## the gas-phase dissociative ionization e⁻ + Ru(CO)(NH3) → Ru(CO)⁺ + NH3 + 2 e⁻
r2SCAN-D4//ωB97X-D3(BJ) results
remark: not checked against measurements
thermochemical threshold energy at 0 K: 9.04 eV

## Ti at the coincidence interface between Cu(111) and bcc Ta(110), area per solute 0.78 nm², surface cell ratio 14:10, relative rotation 10.2°, residual Ta strain 3.1% / -2.7%
DFT-PBEsol results
remark: the same calculation in r2SCAN missed its lab check; an idealized interface, with no sites tried inside the Ta; the conductor would break within itself first
Rice-Wang change in the work of separation per solute atom (negative if embrittling) (solute on the Cu fracture surface): 0.20 eV

## acetylacetone (enol) adsorbed on Si(100)-(2×1), with one OH and one H on each dimer, and every OH on the same side of the row, molecular adsorption, coverage 0.85 nm⁻²
r2SCAN+rVV10 results
remark: at best metastable, as a reacted form is lower in r2SCAN+rVV10
shortest hydrogen bond (O-H···O, from the surface's H to the acceptor): 1.65 Å
largest change in O-H bond length on adsorption: -0.030 Å

## (Ca, Ta) co-doped layered hexagonal AlN with 8.33% Ca and 4.17% Ta on the cation sites, layers held flat, zero pressure, one Al42Ca4Ta2N48 SQS
DFT-PBEsol results
remark: not checked against measurements
energy relative to the wurtzite phase: 148.0 meV per formula unit